* Zr3HfO8 (P-4m2), -1% biaxial strain in the (001) plane: PBEsol strain normal to the (001) plane 0.453 %
* MgAl2O4 (R3m), -1.5% biaxial strain in the (0001) plane, other dimensions held: PBE mean electron effective mass 0.38 electron masses
* AgAuRe2O8 (#82): LDA mean electron effective mass 0.77 electron masses
* InGaScAlO6 (#8), +1.2% equibiaxial strain in (001): PBEsol lattice constant a 13.00 Å, lattice constant b 3.207 Å, lattice constant c 5.886 Å, density 4.877 g/cm³, mean distance to the nearest neighbour 1.871 Å, shortest distance from O to its first shell of neighbours 1.780 Å
* Ta (Fm-3m): PBE density of states within about 0.2 eV of the Fermi level 1.221 states/eV per atom, mean Fermi velocity 5.567 10⁵ m/s, energy relative to the bcc structure 237.8 meV/atom
* In2AlGaN4 (#156), -1.6% uniaxial deformation along [11-20]: PBEsol lattice constant a 3.331 Å, lattice constant c 10.98 Å, density 6.082 g/cm³, mean distance to the nearest neighbour 1.968 Å, shortest distance from Al to its first shell of neighbours 1.865 Å, longest distance from Al to its first shell of neighbours 2.000 Å
* omega-Ti: PBE density of states at the Fermi level 0.903 states/eV per atom
* Cs3CuS (#194): SevenNet-l3i5 (machine-learned potential) (remark: doubtful: it relaxed to a cell whose proportions differ from the given one's by over 8%) formation energy -0.23 eV per atom
* body-centered tetragonal ZnO, +0.5% equibiaxial strain in (001): PBE (remark: doubtful) mean electronic relative permittivity 5.234, long-wavelength refractive index (mean over directions) 2.288 [measured: unstrained ZnO (P63mc): electronic permittivity = 3.7; unstrained ZnO (zincite, P63mc): refractive index = 2.013 (at 589 nm)]
* rutile SnO2 (#136): PBE mean electron effective mass 0.16 electron masses [measured: electron mass = 0.3 m_e (density-of-states)]
* SnSi3 (P-4m2), +1.8% shear strain between [100] and [001]: GW (G₀W₀@PBE) calculated band gap 0.55 eV
* HgZn2S2Se (P3m1): LDA bulk modulus 73 GPa
* CdI2-type MgI2 (P-3m1): GW (G₀W₀@PBE) calculated band gap 5.16 eV
* HfZrS2Se2 (#156), +2.4% equibiaxial strain in (0001), other strain components zero: LDA mean electron effective mass 0.57 electron masses
* ZnSnO3 (R3c), -0.75% uniaxial strain along [0001]: rigid-ion Morse (force field) volume 11.0 Å³ per atom
* CdMn2ZnSe4 (#6), +1.5% equibiaxial strain in (100): PBE net magnetic moment 0.00 μB per atom